formula  symmetry  case  functional  remark  result
Zr₃GaSe  Cmcm  -  HSE12s  -  computed E_gap 0.0 eV
(100)-oriented LaOsGe₃ surface  I4mm  13.2 Å film  GGA-PBEsol  -  γ_surf 1.3 J m⁻²
MgCdIn₄O₈  C2/m  Pb substituting for In (Pb_In) (6-fold site), 1 in 8  EV93  -  computed maximum gap around the Fermi energy 0.337 eV; computed E_gap (HOMO-LUMO) 0.000 eV
Ag4In  R-3m  -  GGA-PBEsol  -  heat of formation 0.0 eV/atom
SrIn₈  I4/mmm  neutral Sr-on-In antisite (Sr_In) (next to 11 In and 1 Sr), 27-atom cell  HSE06  -  near-Fermi-level density of states (DOS, window half-width ≈ 0.4 eV) 0.379 states/eV per atom
W₂TiMoTe₈  P3m1  neutral Te vacancy defect (v_Te) (site 2 of 8), 36-atom cell  rev-vdW-DF2  -  near-Fermi-level density of states (DOS, window half-width ≈ 0.4 eV) 0.377 states/eV per atom
BiScTe3  R3m  sheet, 1 layer  r²SCAN  doubtful: it includes the strain energy of another functional's geometry  heat of formation -0.4 eV/atom
(010)-oriented Ag₂GeTe₃ surface  Cmc2₁  11.4 Å film  HSE06  -  computed min. direct gap 1.198 eV
V₂Mo  -  (110) surface slab, about 11 Å thick, with Ge for the outermost V  BEEF-vdW  -  vacuum work function 4.4 eV
(100)-oriented Cs₂AuMnBr₆ surface  I4/mmm  11.6 Å film  HISS  -  magnetic moment 0.4 μB/atom
Ag5In3  P3m1  Pt substituting for Ag (site 3 of 5), 1 in 20  r²SCAN+rVV10  -  near-Fermi-level density of states (DOS, window half-width ≈ 0.4 eV) 0.327 states/eV per atom
Sc4AsTe4  I4/m  -  WC  doubtful: it includes the strain energy of another functional's geometry  heat of formation -1.2 eV/atom